Simulation summary

transition-state theory on ωB97M-V//r²SCAN+rVV10 predicts that the reaction RuEt(CO)2* + H2 → RuH(CO)2* + C2H6 on methylated amorphous SiO2 (a model of SiOCH), with 2.8 Si-CH3 and 1.4 OH per nm², carrying the product of O-H* + RuCpEt(CO)2 → O-RuEt(CO)2* + CpH (1.45 nm² cell, gas at 10 Pa) (remark: not checked against measurements; one patch of a glass that a learned potential made; the adsorbed molecule has a nearly broken bond; the slab may have a lower form) has a log10 of the net rate per site in s⁻¹, ignoring competing reactions (150 °C) of 4.1, a log10 of the net rate per site in s⁻¹, ignoring competing reactions (250 °C) of 3.6, a log10 of the net rate per site in s⁻¹, ignoring competing reactions (350 °C) of 3.3 and a log10 of the net rate per site in s⁻¹, ignoring competing reactions (450 °C) of 3.1.

optB88-vdW//rev-vdW-DF2 gives the reaction HiPr-amd* → iPr-amd* + H* on Co(0001) (HiPr-amd: N,N'-diisopropylacetamidine, iPr-amd: N,N'-diisopropylacetamidinate) (remark: the same calculation in rev-vdW-DF2 missed its lab check) an activation barrier from the adsorbed reactant of 0.79 eV and an energy of the transition state relative to the gas-phase reactant of -0.77 eV.